* first-order saddle point on the gas-phase ligand-exchange pathway from Rh(CH2CHCH2)3 + TiCl4 to Rh(CH2CHCH2)2Cl + Ti(CH2CHCH2)Cl3, singlet path, step 2 of 2: ωB97X-D3(BJ) r(Rh–C) of the scissile bond 2.28 Å, Rh-C Mayer bond order (bond broken by the reaction) 0.83, r(Ti–Cl) of the scissile bond 3.71 Å, Ti-Cl Mayer bond order (bond broken by the reaction) 0.07, Rh–Cl separation for the bond created by the reaction 2.43 Å, Mayer bond order (MBO) of the Rh–Cl bond created during the reaction 0.69